Computed values

Calculations on LaCr2SiGeC (space group P4mm) with r2SCAN yield a net spin moment of 0.48 μ_B/atom.

With LDA, we obtain for the (101) surface of rutile MoO2 (space group P42/mnm) (5.2 Å film) a net spin moment of 0.00 μ_B/atom.

Calculations on Pt2Ni5 (space group No. 139) with PBEsol yield a net spin moment of 0.53 μ_B/atom.

With r2SCAN+D3(BJ), we obtain for Ba6RuOsN6O (space group R3) (remark: doubtful: the cell isn't fully relaxed) a net spin moment of 0.27 μ_B/atom.

With PBEsol, we obtain for the Co(10-11) surface (space group No. 191) (9.8 Å thick film) a net spin moment of 1.70 μ_B/atom.

Calculations on the EuAuAs(11-20) surface (space group No. 194) (8.8 Å thick film) with PBEsol yield a net spin moment of 2.31 μ_B/atom.

With HSE06, we obtain for the Ru4FeAl5(110) surface (space group No. 123) (4.2 Å thick film) a net spin moment of 0.48 μ_B/atom.

Calculations on Ba2SrFe2SnO9 (space group No. 164) with HSE06 yield a net spin moment of 0.53 μ_B/atom.

With r2SCAN, we obtain for FeCo4Ni3 (space group No. 160) a net spin moment of 1.53 μ_B/atom.

With HSE12s, we obtain for the V2FePt6(10-10) surface (space group No. 189) (6.4 Å thick film) (remark: not the ground state) a net spin moment of 0.99 μ_B/atom.

Calculations on the CoNi2Sn4(110) surface (space group No. 12) (3.8 Å thick film) with r2SCAN+rVV10 (remark: doubtful) yield a net spin moment of 0.30 μ_B/atom.

With LDA, we obtain for MnCo2Zn (space group No. 225) a net spin moment of 0.80 μ_B/atom.